Computed values

At the PBEsol+DMFT level, monoclinic MnCo₄Pt intermetallic [#10] (+4.5% uniaxial strain parallel to [100]) shows a calculated VBM–CBM gap of 0.00 eV.

Experiment gives FePd3 (Pm-3m) a band gap of 0 eV (a metal, no gap). At the r2SCAN meta-GGA level, L12 FePd₃ (FM state) shows a calculated VBM–CBM gap of 0.00 eV.

At the r2SCAN meta-GGA level, Pd2Si5GeP4 [P1] (-4.5% uniaxial strain along [010], other dimensions held) shows a calculated VBM–CBM gap of 0.29 eV.

According to optPBE-vdW, tetragonal CoPt₂ intermetallic [#141] (ISPIN = 1) has a calculated VBM–CBM gap of 0.00 eV.

At the N12 level, trigonal rubidium magnesium bismuth chloride RbMgBiCl₆ [#149] (at 3 GPa) shows a calculated VBM–CBM gap of 4.10 eV.

According to HSE06 hybrid DFT, cubic Cu₉NTe₃ [#221] has a calculated VBM–CBM gap of 0.00 eV.

At the HSE06@PBE level, rhombohedral cesium lanthanum sulfide CsLaS₂ [#166] (under biaxial strain of -0.8% in the (112̄0) plane) shows a calculated VBM–CBM gap of 3.33 eV.

According to WC, Pt2MnGa [Fm-3m] (on the lattice of Ni2MnGa) has a calculated VBM–CBM gap of 0.00 eV.

In experiments on PbO (α, P4/nmm), the band gap is 1.96 eV (direct). According to HSE06 hybrid DFT, orthorhombic lead(II) oxide [#38] has a calculated VBM–CBM gap of 2.42 eV.

According to evGW@r²SCAN, CdPb3Zn2O6 [Cmm2] has a calculated VBM–CBM gap of 1.92 eV.

At the HSE06 hybrid DFT level, orthorhombic lead tin zinc telluride PbSn₂ZnTe₄ [#25] (at 1 GPa) shows a calculated VBM–CBM gap of 0.00 eV.

At the DFT (PBEsol) level, In3Ga2As3Sb2 [I-4m2] (-2.4% uniaxial strain along [100]) shows a calculated VBM–CBM gap of 0.00 eV.

At the r²SCAN+D3(BJ) level, monoclinic mercurous azide [#14] (at 1.5 GPa) shows a calculated VBM–CBM gap of 2.28 eV.

According to HISS, rhombohedral strontium scandium sulfide SrScS₂ [#166] has a calculated VBM–CBM gap of 0.00 eV.

According to HSE06 hybrid DFT, tetragonal CrPt₂In intermetallic [#123] (under biaxial strain of -1.2% in the (001) plane) has a calculated VBM–CBM gap of 0.00 eV.

At the DFT (PBEsol) level, Ta2SnO6 [C2/m] shows a calculated VBM–CBM gap of 2.03 eV.

In experiments on NaF (Fm-3m), the band gap is 11.6 eV (NaCl structure). According to GW (G₀W₀@LDA), B1 sodium fluoride has a calculated VBM–CBM gap of 11.10 eV.

According to HSE06 hybrid DFT, rhombohedral calcium bismuth zirconium oxide CaBi₂ZrO₆ [#146] has a calculated VBM–CBM gap of 4.40 eV.

According to PBEsol+D3(BJ), cubic Rb₃SbBr₆ [#225] (at 1.5 GPa) has a calculated VBM–CBM gap of 2.73 eV.

At the HSE06 hybrid DFT level, monoclinic B₄N₂PBi [#8] shows a calculated VBM–CBM gap of 0.00 eV.

According to HSE06 hybrid DFT, NaMnSi2O6 [C2/c] (spins ferromagnetic) has a calculated VBM–CBM gap of 2.63 eV.

According to evGW@r²SCAN, monoclinic rubidium potassium silver carbide RbK₂Ag₃C₆ [#12] has a calculated VBM–CBM gap of 4.81 eV.

According to DD-r²SCANH, CdGeCl6 [R-3] has a calculated VBM–CBM gap of 3.76 eV.

According to BEEF-vdW, monoclinic ordered Ge₀.₅Sn₂.₅C [#6] has a calculated VBM–CBM gap of 0.00 eV.

At the HSE06 hybrid DFT level, tetragonal lead bismuth oxide Pb₇Bi₃O₂ [#139] shows a calculated VBM–CBM gap of 0.00 eV.

At the PBEsol+DMFT level, orthorhombic VFe intermetallic [#74] shows a calculated VBM–CBM gap of 0.00 eV.

According to HSE06 hybrid DFT, Ce2Ir3PdSi4 [P-4m2] (at 2.5 GPa) has a calculated VBM–CBM gap of 0.00 eV.

At the HISS level, Co5Al7 [Amm2] (+4.5% shear strain between [100] and [010]) shows a calculated VBM–CBM gap of 0.00 eV.

According to DFT (PBEsol), tetragonal Ti₄TaAl₅ intermetallic [#123] (under biaxial strain of +0.8% in the (001) plane) has a calculated VBM–CBM gap of 0.00 eV.

At the WC level, rhombohedral yttrium thallium selenide YTlSe₂ [#166] shows a calculated VBM–CBM gap of 1.15 eV.

According to HSE06 hybrid DFT, rhombohedral zirconium cobalt nickel silicide Zr₂CoNiSi₂ [#166] has a calculated VBM–CBM gap of 0.00 eV.

According to HSE03+SOC, trigonal Al₄NP₂As [#156] (at 7.5 GPa) has a calculated VBM–CBM gap of 0.55 eV.